Simulation summary

| Compound | Space group | Functional | Remark | Energy of mixing from ScN and AlN in the Fm-3m structure [meV/atom] |
|---|---|---|---|---|
| cubic ordered Sc0.75Al0.25N | Pm-3m | MACE-MPA-0+D3(BJ) (machine-learned potential) | doubtful: the cell and its end members may not have kept one structure | 128.0 |
| tetragonal ordered Sc0.5Al0.5N | P4/mmm | r2SCAN meta-GGA | doubtful: it includes the strain energy of another functional's geometry | 199.4 |
| cubic ordered Sc0.25Al0.75N | Pm-3m | r2SCAN meta-GGA | doubtful: it includes the strain energy of another functional's geometry | 191.3 |